Calculated properties

With r2SCAN, we obtain for the $\mathrm{Ru_{Co}}$ defect (next to 8 Co and 4 Cu) in Cu$_2$NiCo$_5$ (space group Pmm2, No. 25) (substituted fraction x = 1/20) (remark: doubtful) a net spin magnetic moment per cell of 39.11 Bohr magnetons.

Calculations on the $\mathrm{Sn_{Mg}}$ defect in Ga$_2$Zn$_3$Mg (space group Immm, No. 71) (substituted fraction x = 1/6) with HSE06 yield a substitutional energy of 1.14 eV.

Calculations on the (110) surface of Ta3MoN4 (space group P2/m) (10.0 Å film) with PBEsol yield a specific surface energy of 2.41 J m⁻².

With r2SCAN, we obtain for Li substituting for Mg in CaMg2Au2 (space group I4/mmm) (1 in 10) a density of states N(E) averaged over approximately E$_F$ ± 0.4 eV of 0.404 states/eV per atom.

With r2SCAN, we obtain for a (11$\bar{2}$0)-oriented surface of ZnHg$_2$Se$_3$ (space group P3m1, No. 156) (4.2 Å thick film) a conduction band minimum below the vacuum level of 4.01 eV.

Calculations on a (11$\bar{2}$0)-oriented surface of Hg$_3$CdTe$_4$ (space group R3m, No. 160) (4.6 Å thick film) with r2SCAN+D3(BJ)-ATM yield an E$_{vac}$ − E$_{VBM}$ of 5.30 eV.

With HSE06, we obtain for the $\mathrm{Bi_{Mo}}$ defect in Cr3Si-type AlMo$_3$ (8.33% Bi-doped) a density of states N(E) averaged over approximately E$_F$ ± 0.4 eV of 0.486 states/eV per atom.

With LAK, we obtain for a sheet of Pb2Bi2S5 (space group P-3m1) (2 layers) a conduction band minimum below the vacuum level of 4.94 eV.